reaction CH3NC(CH3)NCH* + O* → CH3NC(CH3)NC* + OH* on the Rh(111) surface by harmonic transition-state theory on rev-vdW-DF2 (remark: this method missed its lab check on barriers) → log10 of the forward rate constant in s⁻¹ (200 °C, per site at unit coverages) -1.0, log10 of the forward rate constant in s⁻¹ (300 °C, per site at unit coverages) 1.6, log10 of the forward rate constant in s⁻¹ (400 °C, per site at unit coverages) 3.4, log10 of the backward rate constant in s⁻¹ (300 °C, per site at unit coverages) 1.3
MoCl4(a) → MoCl3(a) + Cl(a) on the Mo(110) surface with a preadsorbed silicon density of 10.7 atoms/nm², 1.12 nm² cell by harmonic transition-state theory on optB88-vdW//rev-vdW-DF2 (remark: the same calculation in rev-vdW-DF2 missed its lab check on clean surfaces' barriers; may be too fast, as any rise to the separated fragments isn't counted) → log10 of the forward rate constant in s⁻¹ (200 °C) 12.2, log10 of the forward rate constant in s⁻¹ (300 °C) 12.3, log10 of the forward rate constant in s⁻¹ (400 °C) 12.4, log10 of the reaction probability per collision from the gas (300 °C) 0.0
the reaction CH3CHCH2* → CH3CHCH* + H* on Si-terminated Mo3Si(110) by harmonic transition-state theory on r2SCAN+rVV10//rev-vdW-DF2 (remark: the same calculation in rev-vdW-DF2 missed its lab check on barriers) → log10 of the forward rate constant in s⁻¹ (200 °C) 6.5, log10 of the forward rate constant in s⁻¹ (300 °C) 7.6, log10 of the forward rate constant in s⁻¹ (400 °C) 8.3, log10 of the backward rate constant in s⁻¹ (300 °C, per site at unit coverages) 7.4, log10 of the reaction probability per collision from the gas (300 °C) -3.2
IrF(ad) + H(ad) → Ir(ad) + HF(ad) on Ir(211) by harmonic transition-state theory on r2SCAN+rVV10//rev-vdW-DF2 (remark: the same calculation in rev-vdW-DF2 missed its lab check on barriers; the saddle is only one stage's, and another may be higher; DFT didn't follow the whole path) → log10 of the forward rate constant in s⁻¹ (200 °C, per site at unit coverages) -2.0, log10 of the forward rate constant in s⁻¹ (300 °C, per site at unit coverages) 0.6, log10 of the forward rate constant in s⁻¹ (400 °C, per site at unit coverages) 2.4, log10 of the backward rate constant in s⁻¹ (300 °C, per site at unit coverages) 12.3
dissociation of adsorbed AlI2 into adsorbed AlI and I on the Al/Co-terminated CoAl(110) surface by harmonic transition-state theory on rev-vdW-DF2 (remark: this method missed its lab check on barriers; a bond is so stretched that an adsorbate may be little more than its pieces) → log10 of the forward rate constant in s⁻¹ (200 °C) 10.9, log10 of the forward rate constant in s⁻¹ (300 °C) 11.2, log10 of the forward rate constant in s⁻¹ (400 °C) 11.4
cleavage of fluorine from surface-bound CH3F, with CH3 and F both staying adsorbed, on RuAl(100) terminated by aluminum by harmonic transition-state theory on RPBE//rev-vdW-DF2 (remark: a structure isn't fully relaxed) → log10 of the forward rate constant in s⁻¹ (200 °C) 10.1, log10 of the forward rate constant in s⁻¹ (300 °C) 10.6, log10 of the forward rate constant in s⁻¹ (400 °C) 11.0, log10 of the backward rate constant in s⁻¹ (300 °C, per site at unit coverages) -14.3, log10 of the reaction probability per collision from the gas (300 °C) -4.8
dissociation of adsorbed Al(CH3CH(CH2)CH3) into adsorbed Al and adsorbed CH3CH(CH2)CH3 on Al/Sc-terminated Al3Sc(111) by harmonic transition-state theory on r2SCAN+rVV10//rev-vdW-DF2 (remark: the same calculation in rev-vdW-DF2 missed its lab check on barriers) → log10 of the forward rate constant in s⁻¹ (200 °C) -1.0, log10 of the forward rate constant in s⁻¹ (300 °C) 1.4, log10 of the forward rate constant in s⁻¹ (400 °C) 3.2, log10 of the backward rate constant in s⁻¹ (300 °C, per site at unit coverages) 4.4
reaction Ru(C2H5)Cp(CO)2* → Ru(CH3CH)Cp(CO)2* + H* on Ru(0001) precovered with 1.9 (Cp) per nm², 1.59 nm² cell by harmonic transition-state theory on rev-vdW-DF2 (remark: this method missed its lab check on clean surfaces' barriers; may be too fast, as any rise to the separated fragments isn't counted) → log10 of the forward rate constant in s⁻¹ (200 °C) 9.1, log10 of the forward rate constant in s⁻¹ (300 °C) 9.8, log10 of the forward rate constant in s⁻¹ (400 °C) 10.4, log10 of the reaction probability per collision from the gas (300 °C, if the layer doesn't block it) 0.0
the reaction cyclo[C(CH2CH3)(SiI3)CHCHCHCH]* → cyclo[C(CH2CH3)(SiI2)CHCHCHCH]* + I* on Ni-terminated δ-Ni2Si(100) (axes b < a < c) by harmonic transition-state theory on optB88-vdW//rev-vdW-DF2 (remark: the same calculation in rev-vdW-DF2 missed its lab check on barriers) → log10 of the forward rate constant in s⁻¹ (200 °C) 8.6, log10 of the forward rate constant in s⁻¹ (300 °C) 9.2, log10 of the forward rate constant in s⁻¹ (400 °C) 9.7, log10 of the backward rate constant in s⁻¹ (300 °C, per site at unit coverages) -12.7, log10 of the reaction probability per collision from the gas (300 °C) 0.0
the reaction cyclo[CH(SiCl)CHCHCHCH]* → cyclo[CH(Si)CHCHCHCH]* + Cl* on Si/Ti-terminated C54-TiSi2(131) (axes a < b < c) by harmonic transition-state theory on r2SCAN+rVV10//rev-vdW-DF2 (remark: the same calculation in rev-vdW-DF2 missed its lab check on barriers; the barrier may be too low, as DFT didn't follow the whole path) → log10 of the forward rate constant in s⁻¹ (200 °C) 8.1, log10 of the forward rate constant in s⁻¹ (300 °C) 8.9, log10 of the forward rate constant in s⁻¹ (400 °C) 9.5, log10 of the backward rate constant in s⁻¹ (300 °C, per site at unit coverages) -1.1
reaction Si2H6* → 2 SiH3* on Si-terminated tetragonal MoSi2(112) precovered with 7.3 O per nm², 1.24 nm² cell by harmonic transition-state theory on rev-vdW-DF2 (remark: this method missed its lab check on clean surfaces' barriers; the surface itself rearranges; the layer rearranges into a lower form than its reference; the layer has a lower arrangement that the search missed; counts from the reactant's rearranged layer; may include a further rebuilding of the surface; DFT didn't follow the whole path) → log10 of the forward rate constant in s⁻¹ (200 °C) 6.8, log10 of the forward rate constant in s⁻¹ (300 °C) 7.7, log10 of the forward rate constant in s⁻¹ (400 °C) 8.3, log10 of the backward rate constant in s⁻¹ (300 °C, per site at unit coverages) -6.7
bond scission of adsorbed Al(C2H5)(CH3) that gives Al(CH3)* and C2H5* on the Al-terminated (110) surface of Al3Ti by harmonic transition-state theory on RPBE//rev-vdW-DF2 (remark: no saddle, as the path falls straight to the products) → log10 of the forward rate constant in s⁻¹ (200 °C) 11.3, log10 of the forward rate constant in s⁻¹ (300 °C) 11.4, log10 of the forward rate constant in s⁻¹ (400 °C) 11.5, log10 of the backward rate constant in s⁻¹ (300 °C, per site at unit coverages) 10.1
surface decomposition of CH3CNCH3* to CH3CNCH2* + H* on the Al termination of θ-CuAl2(001) by harmonic transition-state theory on r2SCAN+rVV10//rev-vdW-DF2 (remark: the same calculation in rev-vdW-DF2 missed its lab check on barriers) → log10 of the forward rate constant in s⁻¹ (200 °C) 3.8, log10 of the forward rate constant in s⁻¹ (300 °C) 5.2, log10 of the forward rate constant in s⁻¹ (400 °C) 6.3, log10 of the backward rate constant in s⁻¹ (300 °C, per site at unit coverages) 7.3
MoO(NH)Cl3_ads → MoOCl3_ads + NH_ads on Mo2N(001) (β phase, Mo/N surface termination) by harmonic transition-state theory on r2SCAN+rVV10//rev-vdW-DF2 (remark: the same calculation in rev-vdW-DF2 missed its lab check on barriers) → log10 of the forward rate constant in s⁻¹ (200 °C) 0.7, log10 of the forward rate constant in s⁻¹ (300 °C) 2.9, log10 of the forward rate constant in s⁻¹ (400 °C) 4.5, log10 of the backward rate constant in s⁻¹ (300 °C, per site at unit coverages) -2.4